DFT results

With LDA, we obtain for In2GaAl2N5 (R3m) a formation energy of -0.8 eV per atom.
With PBE, we obtain for GaLaNi5Pr (Cmcm) a formation energy of -0.3 eV per atom.